DFT results

## Rh [P6_3/mmc, hexagonal]
DFT-PBEsol results
remark: doubtful
DOS within ~0.2 eV of EF: 1.442 states/eV per atom

## Hf2Ge [I4/mcm, tetragonal], +1% uniaxial strain along [110]
DFT-r2SCAN results
DOS within ~0.2 eV of EF: 0.318 states/eV per atom
strain energy Es: 1.303 meV/atom
uniaxial stress (+ tensile, − compressive): 2.181 GPa

## Mo3S5Te [P31m, trigonal], on the lattice of Hf3S5Te
mTASK results
remark: doubtful: a control may not isolate what it is meant to, or may not be quite as described
DOS within ~0.2 eV of EF: 0.489 states/eV per atom

## ordered Ta0.5Nb1.5Ni [Amm2, orthorhombic], -1.6% biaxial strain in the (100) plane
DFT-PBEsol results
DOS within ~0.2 eV of EF: 0.815 states/eV per atom
strain energy Es: 3.772 meV/atom
average of the two in-plane principal stresses (tension taken as positive): -2.254 GPa

## Sc2TiSe4 [Cmmm, orthorhombic], on the lattice of Sc2HfSe4
DFT-r2SCAN results
DOS within ~0.2 eV of EF: 0.433 states/eV per atom
spin polarization near EF: 51.06 %
maximum local spin moment: 1.047 μB

## NbIr3 [Pm-3m, cubic], +2.25% biaxial strain in the (001) plane
TASK results
DOS within ~0.2 eV of EF: 0.356 states/eV per atom
Fermi-surface average of vF: 6.584 10⁵ m/s

## Hf2CrN3 [Immm, orthorhombic]
r2SCAN-L results
DOS within ~0.2 eV of EF: 0.271 states/eV per atom
spin polarization near EF: -21.84 %
maximum local spin moment: 2.678 μB

## NiSi2 [Fm-3m, cubic], +2.25% biaxial strain in the (110) plane
TPSS results
DOS within ~0.2 eV of EF: 0.318 states/eV per atom
Fermi-surface average of vF: 6.369 10⁵ m/s
strain energy Es: 8.920 meV/atom
average of the two in-plane principal stresses (tension taken as positive): 4.938 GPa

## WRuIrCo [Pmmm, orthorhombic]
DFT-r2SCAN results
DOS within ~0.2 eV of EF: 0.441 states/eV per atom
Fermi-surface average of vF: 5.218 10⁵ m/s
directionally averaged bare plasma frequency: 5.276 eV
direction-averaged ρλ: 11.32 10⁻¹⁶ Ω m²

## LaYS2 [P4/mmm]
HISS results
DOS within ~0.2 eV of EF: 0.424 states/eV per atom
Fermi-surface average of vF: 8.665 10⁵ m/s
GH: 47.07 GPa
E_VRH: 121.3 GPa
stiffness matrix element C11: 155.5 GPa
stiffness matrix element C12: 102.8 GPa

## Zn3In [P6_3/mmc, hexagonal]
PBEsol+SOC results
DOS within ~0.2 eV of EF: 0.337 states/eV per atom

## TiPdGe [P-62m, hexagonal]
r2SCAN-L results
DOS within ~0.2 eV of EF: 0.480 states/eV per atom